First-principles data

We ran DFT-r2SCAN on SbBPAs (space group Pmm2) and found that its density of states within about 0.2 eV of the Fermi level is 0.180 states/eV per atom, its mean Fermi velocity is 8.696 10⁵ m/s, its Drude plasma energy (mean over directions) is 4.351 eV and its resistivity times mean free path, ρλ (mean over directions) is 25.84 10⁻¹⁶ Ω m².
We ran HSE12s+SOC on GaZn2V (space group P4/mmm) and found that its lowest optical phonon at the zone centre (negative if imaginary) is 156.2 cm⁻¹.
We ran DFT-r2SCAN on Al6Au3AgSr2 (space group P-6m2) and found that its volume is 20.0 Å³/atom.
When CdNaCsS2 (space group I-4m2) is calculated with DFT-r2SCAN, the mean electron effective mass is 0.28 m_e.
When wakefieldite (yttrium orthovanadate) is calculated with DFT (LDA), the formation energy is -3.33 eV/atom.
We ran DFT-r2SCAN on ZnCdMg2O4 (space group P4mm) (-3% biaxial strain in the (001) plane) and found that its energy relative to the unstrained cell is 9.445 meV/atom and its mean in-plane stress, positive in tension is -4.181 GPa.
When BaLa2Se4 (space group Fd-3m) is calculated with r²SCAN+D3(BJ) (remark: doubtful: it includes the strain energy of another functional's geometry), the formation energy is -2.26 eV/atom.
We ran mBEEF on SnIn2S (space group I-42d) (+0.75% uniaxial strain along [110]) and found that its calculated band gap is 0.00 eV.
When D03 YMg3 is calculated with DFT-PBEsol, the formation energy is -0.09 eV/atom.
When Ga4InMgS8 (space group F-43m) (-1% uniaxial strain along [111]) is calculated with CHGNet 0.3.0 (machine-learned potential), the lowest optical phonon at the zone centre (negative if imaginary) is -29.30 cm⁻¹.
We ran DFT-r2SCAN on tantala (space group Pmmn) (+1% uniaxial strain along [001]) and found that its lattice constant a is 3.833 Å, its lattice constant b is 12.97 Å, its lattice constant c is 3.915 Å, its density is 7.542 g/cm³, its mean distance to the nearest neighbour is 1.890 Å and its shortest distance from O to its first shell of neighbours is 1.838 Å. In experiments on unstrained Ta2O5 (phase not stated), the density is 7.93 g/cm³ (298 K).
We ran DFT-r2SCAN on Sn2Ge3S2Se3 (space group R3m) (at 0.5 GPa) and found that its change in volume is -2.121 %.
We ran DFT (LDA) on ordered BeS0.5Se0.5 (space group I-42d) and found that its volume is 15.1 Å³/atom.
When GaFrO2 (space group I-42d) (-3.6% biaxial strain in the (001) plane) is calculated with DFT-r2SCAN, the lattice constant a is 5.750 Å, the lattice constant c is 8.783 Å, the density is 7.428 g/cm³, the mean distance to the nearest neighbour is 2.160 Å, the shortest distance from Ga to its first shell of neighbours is 1.837 Å and the longest distance from Ga to its first shell of neighbours is 1.837 Å.
We ran MS2 on Zr4CO3 (space group Pm-3m) (remark: doubtful: the cell and its end members may not have kept one structure) and found that its energy of mixing from ZrC and ZrO in the Fm-3m structure is -88.25 meV/atom.
When AgK5O2S (space group P4/mmm) is calculated with PBEsol+D3, the calculated band gap is 1.72 eV.
We ran HSE06+D3(BJ) on alpha-oxygen (space group C2/m) (at 4.5 GPa) and found that its volume is 13.0 Å³/atom.
We ran r²SCAN+D3(BJ) on rhombohedral molybdenum disulphide and found that its lattice constant a is 3.171 Å, its lattice constant c is 18.44 Å, its density is 4.965 g/cm³, its mean distance to the nearest neighbour is 2.400 Å and its mean distance from Mo to its 6 nearest neighbours is 2.401 Å. When MoS2 (R3m) is measured, a = 3.164, c = 18.364 Å (3R, natural 2H+3R mixed-polytype sample, X-ray diffraction) and the density is 5.0098 g/cm³ (3R, single crystal).
When SrAs2 (space group P21/m) is calculated with DFT-r2SCAN, the volume is 26.0 Å³/atom.
We ran DFT-PBEsol on SnRbH (space group P21/m) and found that its hole mass (harmonic mean over directions) is 0.636 m_e, its shear modulus (Hill average) is 8.08 GPa, its Young's modulus (Hill average) is 20.41 GPa, its Poisson's ratio (Hill average) is 0.263 and its longitudinal speed of sound in a polycrystal is 2.541 km/s.
When hexagonal Li3P (space group P63/mmc) is calculated with MVS, the calculated band gap is 1.19 eV.
We ran DFT-r2SCAN on TlO3Cl (space group R3m) and found that its volume is 17.1 Å³/atom.
We ran r²SCAN+D3(BJ) on BiSb3SeTe5 (space group Pm) (remark: doubtful: the gap is so narrow that the bands may be inverted) and found that its hole mass (harmonic mean over directions) is 0.106 m_e.
We ran PET-OMat-S (machine-learned potential) on ScNiAl (space group P-62m) and found that its lowest optical phonon at the zone centre (negative if imaginary) is 151.7 cm⁻¹.
When SnCdPbS3 (space group P3m1) is calculated with DFT-r2SCAN (remark: without LO-TO splitting), the highest zone-center phonon frequency is 249 cm-1.
We ran DFT-r2SCAN on ordered Hf0.25Ti0.75S2 (space group R-3m) and found that its density is 3.902 g/cm³, its mean distance to the nearest neighbour is 2.443 Å, its lattice constant a is 6.964 Å, its lattice constant c is 17.59 Å, its mean distance from Ti to its 6 nearest neighbours is 2.437 Å and its mean distance from Hf to its 6 nearest neighbours is 2.521 Å.
We ran DFT-r2SCAN on B3AlN2As2 (space group Cm) and found that its volume is 11.0 Å³/atom.
When Al2Ti3Zr3Si (space group P-62m) (on the lattice of Zr3Ti3Sn2Si) is calculated with DFT-PBEsol, the phonon-limited resistivity at 300 K is 96.3 μΩ cm.
We ran WC on SnCa2Se3 (space group P-3m1) and found that its hole mass (harmonic mean over directions) is 0.347 m_e.
When ZnMg5O6 (space group P-3m1) is calculated with HSE06+BSE, the binding energy of the lowest direct exciton is 0.600 eV and the refractive index at 589 nm with excitons is 1.859.
We ran DFT-r2SCAN on RuRhTa2 (space group P4/mmm) and found that its resistivity times mean free path, ρλ (along c) is 8.582 10⁻¹⁶ Ω m².
When SnAlTe3 (space group P-31m) (-1% biaxial strain in the (0001) plane) is calculated with DFT-r2SCAN, the calculated band gap is 0.86 eV.